Calculated properties

Compound	Space group	Functional	Result
Nd3 O12 Ti4	#62	r2SCAN+U shifted to the HSE06 gap	refractive index at 589 nm 1.88
Cd1 La2 O6 Rh1	#14	r2SCAN shifted to the HSE06 gap	refractive index at 589 nm 1.27
C28H14Cl2N4	#2	r2SCAN+rVV10 shifted to the HSE06 gap	refractive index at 589 nm 3.27
Mo1 O5 S1	#2	r2SCAN+U shifted to the HSE06 gap	refractive index at 589 nm 2.11
C26H12N4S2	P-1	r2SCAN+rVV10 shifted to the HSE06 gap	refractive index at 589 nm 2.49
Ba4 Fe3 O10	#64	r2SCAN+U shifted to the HSE06 gap	refractive index at 589 nm (along a) 1.62; refractive index at 589 nm (along b) 3.51; refractive index at 589 nm (along c) 1.61
Co1 Cu2 Dy1 O7 Ra2	#47	r2SCAN+U shifted to the HSE06 gap	refractive index at 589 nm (along a) 3.09; refractive index at 589 nm (along b) 3.44; refractive index at 589 nm (along c) 2.50
Fe1 O3	#12	r2SCAN+U+rVV10 shifted to the HSE06 gap	refractive index at 589 nm (at 5° from a) 1.83; refractive index at 589 nm (nearly perpendicular to the ab plane) 2.39; refractive index at 589 nm (at 6° from b) 2.96
Ag3 Bi3 Np1 S8	#166	r2SCAN shifted to the HSE06 gap	refractive index at 589 nm (across c) 3.91; refractive index at 589 nm (along c) 3.49
Br6 K1 Pu1 V1	#163	r2SCAN+U+rVV10 shifted to the HSE06 gap	refractive index at 589 nm (across c) 1.85; refractive index at 589 nm (along c) 1.78
Zr2Br3Cl3	Pm	r2SCAN+rVV10 shifted to the HSE06 gap	refractive index at 589 nm 1.60
Cr1 F6 Mg1 Rb2	#139	r2SCAN+U shifted to the HSE06 gap	refractive index at 589 nm (across c) 1.48; refractive index at 589 nm (along c) 1.47
Br8 Ca2 Ce1 K1	#10	r2SCAN+U shifted to the HSE06 gap	refractive index at 589 nm (at 36° from c) 1.65; refractive index at 589 nm (at 37° from a) 1.67; refractive index at 589 nm (along b) 1.67
Bi1 F8 Ra2	#44	r2SCAN shifted to the HSE06 gap	refractive index at 589 nm (along a) 1.84; refractive index at 589 nm (along b) 1.97; refractive index at 589 nm (along c) 1.70
ordered ZrI2.5Cl0.5	#38	r2SCAN+rVV10 shifted to the HSE06 gap	refractive index at 589 nm 1.90
Sr5NbN4F2	Amm2	r2SCAN shifted to the HSE06 gap	refractive index at 589 nm (along a) 1.58; refractive index at 589 nm (along b) 2.08; refractive index at 589 nm (along c) 2.24